## Mg4BaGe3 (P4/mmm), neutral V_Ge (5-fold site), 32-atom cell, chemical potentials of the pure elements
r²SCAN results
E_f: 2.09 eV

## RhB (P63/mmc), neutral B vacancy, 32-atom cell, B-rich
MACE-MPA-0 (machine-learned potential) results
E_f: 1.10 eV

## Al3MoW2N6 (P3m1), neutral V_W (site 1 of 2), 48-atom cell, chemical potentials of the pure elements
r²SCAN+rVV10 results
remark: doubtful: the cells may differ in a second way, such as a distortion that only some of them made, so their differences needn't come from the stated change
E_f: 2.03 eV

## GaRu3Sc4 (R-3m), neutral V_Ru (8-fold site), 32-atom cell, chemical potentials of the pure elements
optB88-vdW results
remark: doubtful: it includes the strain energy of another functional's geometry
E_f: 1.57 eV

## HfZrS2Se2 (P2/m), neutral Hf interstitial, 24-atom cell, from the pure elements
optB86b-vdW results
remark: doubtful: it includes the strain energy of another functional's geometry
E_f: -1.66 eV

## ordered Cd0.5Zn0.5O (I-42d), neutral V_Cd, 32-atom cell, chemical potentials of the pure elements
r²SCAN+D3(BJ)-ATM results
E_f: 5.05 eV

## FeRuCaSi2 (I-4m2), neutral V_Si, 25-atom cell, chemical potentials of the pure elements
HSE results
remark: doubtful: it includes the strain energy of another functional's geometry
E_f: -1.53 eV

## ordered Sn0.5Ge0.5Te (Pm), neutral Ge_Sn (site 2 of 2), 32-atom cell, chemical potentials of the pure elements
MS1 results
remark: doubtful: it includes the strain energy of another functional's geometry
E_f: 0.30 eV

## Sr3Pd7Al2 (C2/m), neutral Al-on-Sr antisite (16-fold site), 36-atom cell, from the pure elements
r²SCAN results
E_f: 1.24 eV

## CdSn3Zn2O6 (Cm), neutral O interstitial, 24-atom cell, from the pure elements
r²SCAN+rVV10 results
E_f: -1.04 eV

## Sn2Ni8Sb (Immm), neutral V_Ni (10-fold site), 33-atom cell, chemical potentials of the pure elements
PET-OMat-S (machine-learned potential) results
E_f: 0.49 eV

## FeRaTeO6 (P312), neutral F_i, 27-atom cell, chemical potentials of the pure elements
SOGGA11 results
remark: doubtful: it includes the strain energy of another functional's geometry
E_f: -0.66 eV